First-principles data

Formula  Space group  System  Theory  Result  expt.
RhAg6  I4/mmm, #139  -  PET-OMat-S (machine-learned potential)  C44 40.86 GPa; VRH Poisson's ratio 0.370; longitudinal acoustic velocity (polycrystalline average) 3.664 km s⁻¹; transverse wave speed c_T in a polycrystalline solid 1.662 km s⁻¹; Debye temperature derived from elastic moduli 216.2 K  -
Ga2AlP3  Cm, #8  ordered, space group Cm, 50% unlike pairs  GGA-PBEsol  total energy with respect to the Cm configuration with 44% unlike-atom pairs 0.225 meV per atom  -
Ru2B3  P63/mmc, #194  -  r²SCAN  cell parameter a 2.909 Å; c-axis lattice parameter 12.76 Å; calculated density 8.328 g/cm^3; average nearest-neighbor distance 2.051 Å  a = 2.905, c = 12.81 Å (hexagonal), density = 8.32 g/cm³ (hexagonal, theoretical density)
ZrPdCuIn  F-43m, #216  in the unit cell of TiPdCuIn  MS-PBEl  calculated electronic band gap 0.00 eV  -